Calculated properties

[r²SCAN] ZnPbP14 (Pnma): energy of formation = -0.11 eV/atom